With AM05, we obtain for Ti4CrPt3 (space group P4/mmm) a DOS near E_F (about ±0.2 eV) of 1.038 states/eV per atom.

Calculations on Sr2HfSnSe6 (space group P4mm) with r²SCAN yield a DOS near E_F (about ±0.2 eV) of 0.383 states/eV per atom.

Calculations on Cu3In2 (space group P-3m1) (on the lattice of Ni3In2) with r²SCAN yield a DOS near E_F (about ±0.2 eV) of 0.220 states/eV per atom.

Calculations on A15 iron with LAK yield a DOS near E_F (about ±0.2 eV) of 0.695 states/eV per atom, a spin polarisation of the electronic states near the Fermi level of -70.91 % and a maximum spin magnetic moment on a single atom of 2.853 μB. When Fe (γ (fcc), Fm-3m) is measured, the ordered moment is 0.7 μB (for Fe, approximate, metastable γ-Fe at low temperature).

With GGA-PBEsol, we obtain for TaTiV5Pd (space group Immm) a DOS near E_F (about ±0.2 eV) of 1.442 states/eV per atom.

With LDA, we obtain for ordered Hf0.5Zr0.5IrCoIn (space group P-4m2) (-0.8% isotropic strain within the (001) plane) a DOS near E_F (about ±0.2 eV) of 0.616 states/eV per atom, a spin polarisation of the electronic states near the Fermi level of 3.46 %, a maximum spin magnetic moment on a single atom of 0.701 μB, a magnetocrystalline anisotropy energy (positive for an easy axis) of -0.041 meV atom⁻¹, a MAE density (easy axis if positive) of -0.428 MJ/m³ and a μ_orb of the most magnetic element of 0.020 μB.

With WC, we obtain for BaPdSiGe2 (space group I4mm) (+2.25% (001) biaxial strain, out-of-plane dimension fixed) a DOS near E_F (about ±0.2 eV) of 0.398 states/eV per atom.

Calculations on CoMnNi4 (space group Pm) with GGA-PBEsol yield a DOS near E_F (about ±0.2 eV) of 1.306 states/eV per atom, a spin polarisation of the electronic states near the Fermi level of -33.88 % and a maximum spin magnetic moment on a single atom of 2.597 μB.